Calculations on calcium- and silicon-codoped wurtzite GaN, with 16.7% and 16.7% of cation sites occupied, respectively ((0001) film at +2% biaxial strain, one quasi-random Ga32Ca8Si8N48 cell, single domain) with DFT-r2SCAN (remark: not checked against measurements) yield a piezoelectric constant e33 of 0.99 C/m², a piezoelectric constant e31 of -0.21 C/m², a piezoelectric constant e15 of -0.15 C/m² and an effective piezoelectric stress coefficient e31,f of a clamped film of -0.55 C/m².